{"formula": "gaseous NbF3", "case": "name: niobium trifluoride", "xc": "ωB97M-V without VV10//ωB97X-D3(BJ)", "remark": "a ground state's spin is unsure", "μ [D]": 1.14}
{"formula": "gaseous Hf(NMe2)3(NEtMe)", "xc": "PBE0-D3(BJ)", "electric dipole moment [D]": 0.37, "energy of the highest-lying occupied molecular orbital [eV]": -5.75, "calculated ΔE_HOMO-LUMO [eV]": 5.47, "vibrational zero-point energy [kJ/mol]": 927.6, "S° at T = 298 K [J/(mol K)]": 653, "calculated harmonic wavenumber of the strongest IR absorption band [1/cm]": 2962}
{"formula": "gaseous Ge(dmamp)", "case": "name: (1-dimethylamino-2-methyl-2-propoxo)germanium", "xc": "ωB97M-V without VV10//ωB97X-D3(BJ)", "μ [D]": 4.85}
{"formula": "gaseous Ga(OMe)3", "xc": "PBE0-D3(BJ)", "electric dipole moment [D]": 0.00, "energy of the highest-lying occupied molecular orbital [eV]": -7.85, "calculated ΔE_HOMO-LUMO [eV]": 6.95, "vibrational zero-point energy [kJ/mol]": 328.5, "S° at T = 298 K [J/(mol K)]": 441, "calculated harmonic wavenumber of the strongest IR absorption band [1/cm]": 1113}